* Al(CH$_{3}$)$_{2}$Cl(ads) → Al(CH$_{3}$)$_{2}$(ads) + Cl(ads) on RuAl(100) (Al termination, O precoverage 16.7 nm⁻²), 1.07 nm² cell: r²SCAN+rVV10//rev-vdW-DF2 (remark: the same calculation in rev-vdW-DF2 missed its lab check on clean surfaces' barriers; the layer has a lower arrangement that the search missed; the surface itself rearranges; counts from the reactant's rearranged layer; any barrier to entering the layer is left out) saddle-point energy with respect to the gaseous reactant -2.67 eV
* polar Pca2_1 Hf$_{0.5}$Zr$_{0.5}$O$_{2}$(001) slab between the Hf faces of two HfN(111) electrodes shorted together, 8 cation planes thick, ordered alloy, rock-salt HfN strained to fit the film, abrupt single-domain model, polarization counted from cubic fluorite: r²SCAN+rVV10 (remark: this method missed its lab check; the electrode is strained by up to 5.3%; includes any change in the interface's bonding) change in electron Schottky barrier height on polarization reversal (P away from minus toward the electrode) 0.53 eV, λ$_{eff}$ 0.048 Å
* a-SiO$_{2}$ with 2.1 OSiMe3/nm² and 2.1 OH/nm², etch step (*O)3Si(OSi(CH3)3) + HF(g) → (*O)2SiF(OSi(CH3)3) + *OH (HF breaking the Si-O back bond), at the Si that starts bonded to O at 1.59, O at 1.61, O at 1.65 and O at 1.65 Å, whose 1.65 Å bond breaks, 1.45 nm² cell: r²SCAN+rVV10 (remark: one patch of a glass that a learned potential made; one site of one small amorphous model) change in outward dipole moment per cell from the initial surface to the adsorbed products -0.01 e Å
* gaseous SiCpMe3, name: (cyclopentadienyl)trimethylsilane: binary-encounter-Bethe (BEB) theory on G0W0 levels//ωB97X-D3(BJ) (remark: not checked against measurements) total electron ionization cross section at 10 eV 0.426 Å², total electron ionization cross section at 12 eV 1.41 Å², total electron ionization cross section at 15 eV 4.13 Å², total electron ionization cross section at 20 eV 10.0 Å², total electron ionization cross section at 30 eV 18.3 Å², total electron ionization cross section at 50 eV 24.6 Å²
* zinc-blende ZnS (#216), interstitial B diffusion, path: the lowest for long-range travel, charge +3: DFT-r2SCAN (remark: a rival form or path lies close; it may have changed its form; not checked against measurements) lowest migration barrier over all orientations under -2% biaxial strain in the (001) plane 1.151 eV
* zinc-blende carborundum, C$_{\mathrm{Si}}$–Al$_{\mathrm{Si}}$ center, 3C polytype, charge 0, spin 1/2, about Cs symmetry, nucleus: Si with 4 C at 1.86 to 1.94 Å, 1.94 Å from the atom with the most spin, mean of 2 alike: DD-PBE0 on HSE06 geometries (remark: the isotropic part lacks core polarization) ²⁹Si Fermi contact term 21.2 MHz, anisotropic ²⁹Si hyperfine constant b (A∥ = a + 2b) -1.31 MHz
* ordered Hf$_{0.5}$Zr$_{0.5}$O$_{2}$ (#7), H$_{\mathrm{i}}$–W$_{\mathrm{Hf}}$ center, net spin 1 μB at charge -2 and 0 μB at charge -3, in a metastable form at charge -2: DFT-HSE06 (remark: the host also self-traps holes; such energies were too low in their lab check) vertical PL energy, valence band hole captured by the defect at q = -3 3.87 eV
* fluorinated silicate glass (SiOF) containing 7 at.% F (Si$_{36}$F$_{8}$O$_{68}$ cell), reaction Si-O + H2S → Si-SH + H-O of one molecule with one Si-O bond, at one 1.61 Å bond picked as typical, with the attacked Si bonded to 4 O, and the leaving O to 2 Si at an angle of 168° to the bond: r²SCAN+rVV10 (remark: the glass is a bond-switching model) zero-point contribution to the precursor-state energy (referenced to the gas-phase molecule and pristine glass) 0.10 eV, reaction-energy zero-point correction ΔZPE (free gas and pristine glass as reference) 0.14 eV
* zircon (ZrSiO$_{4}$), La$_{\mathrm{Zr}}$–F$_{\mathrm{O}}$ center, charge -1, spin 1/2, about Cs symmetry, nucleus: O with 1 Si at 1.62 Å and 2 Zr at 2.06 to 2.35 Å, 2.35 Å from the atom with the most spin: r²SCAN on HSE06 geometries (remark: this charge is never the stable one) C$_{Q}$(¹⁷O) -2.77 MHz, spin density integrated over the atom's Voronoi cell 0.011 electrons
* aqueous-phase complex formation equilibrium [Ir(H$_{2}$O)$_{6}$]³⁺ + CH$_{2}$N$_{5}$⁻ ⇄ [Ir(CH$_{3}$N$_{5}$)(OH)(H$_{2}$O)$_{4}$]²⁺ + H$_{2}$O, ligand, in any protonation state: 5-aminotetrazolate: r²SCAN-D4/SMD//B3LYP-D4 with no outer waters (remark: the same calculation in ωB97M-V/SMD missed its lab check; the method's mean absolute error on like measurements is 10.1 log units) log10 of the stability constant at 25 °C 24.9
* nickel monoaluminide (#221), random substitution of aluminum by boron, 11.8 per 100 lattice sites, or 24% of the Al sites: DFT-PBEsol (remark: the lattice partly rebuilt itself on relaxing; not fully relaxed) typical d$_{NN}$(B–B) 3.19 Å, typical separation of B from its nearest Al neighbour 2.47 Å, typical separation of B from its nearest Ni neighbour 2.04 Å, typical d$_{NN}$(Al–Al) 2.68 Å, typical separation of Al from its nearest Ni neighbour 2.38 Å, typical d$_{NN}$(Ni–Ni) 2.53 Å
* indium gallium zinc oxide (#10), V$_{\mathrm{O}}$–Zn$_{\mathrm{Ga}}$ center, Ga and Zn ordered in rows, charge 0, spin 1/2, on the O site with 2 Ga and 2 Zn at a mean 1.99 Å, about Cs symmetry, nucleus: O with 1 Zn at 1.97 Å and 3 In at 2.17 to 2.18 Å, 1.97 Å from the atom with the most spin, mean of 2 alike: PBEsol on HSE06 geometries (remark: this charge is never the stable one) ¹⁷O isotropic hyperfine coupling constant -44.8 MHz, ¹⁷O anisotropic hfi parameter (A∥ − a)/2 -4.11 MHz, C$_{Q}$(¹⁷O) -1.36 MHz, spin density integrated over the atom's Voronoi cell 0.036 electrons
* N vacancy near the pseudomorphic Al$_{0.5}$Ga$_{0.5}$N/GaN(0001) interface, 1.6 Å into the GaN from interface 1, the Ga face, (0001), of GaN against Al0.5Ga0.5N, at a site bonded to 4 Ga: DFT-HSE06 (remark: one site in one model; this method missed its lab check) isotropic Ga-69 hyperfine coupling constant of the atom with the largest spin density, charge state 0 851.5 MHz
* wurtzite AlN (P63mc), S on N's site next to Sc on Al's site, charge +1, atom: Sc with 4 N at 2.02 to 2.38 Å and 1 S at 2.42 Å, part of the defect: HSE06 ΔSCF on r²SCAN geometries (remark: such values missed their lab check, which had only other elements) Sc 2p core-level binding energy shift relative to substitutional Sc on the Al site in charge state 0 0.36 eV
* short-circuited TiN(111)/wz-Al$_{0.67}$Sc$_{0.33}$N(0001)/TiN(111) heterostructure with each electrode terminated by its Ti plane, 8 cation planes thick, ordered alloy with zigzag chains of the rarer cation, rock-salt TiN strained to fit the film, single domain, with Mg in place of all the outermost cations at its top interface, polarized away from the top interface: r²SCAN+rVV10 (remark: not checked against measurements; the electrode is strained by up to 5.6%) P$_{⊥}$ (E = 0, mid-film structure, vs. layered hexagonal) 107.2 μC cm⁻², electric displacement at the centre of the film 107.5 μC cm⁻², out-of-plane strain at the film center relative to bulk with the same in-plane lattice parameters 0.1 %
* aqueous cleavage of the Si-O bond of Si(OH)2-O in the ring Si(OH)2O(SiH2O)4 (a cluster model of SiO2) by HF with H3PO4, 3 further explicit waters, etchant at 1 mol/L, its parts already together, associative path: ωB97M-V/SMD//B3LYP-D4 (remark: this method missed its lab check) gas-phase electronic contribution to the activation free energy at 25 °C -54.5 kJ mol⁻¹, continuum solvation component of the Gibbs free energy barrier at 25 °C 32.8 kJ mol⁻¹, zero-point correction to the Gibbs free energy barrier at 25 °C 3.7 kJ mol⁻¹, finite-temperature enthalpy correction to the Gibbs free energy barrier (without ZPVE) at 25 °C -2.0 kJ mol⁻¹, entropic component of the activation free energy (−TΔS, 25 °C) 64.4 kJ mol⁻¹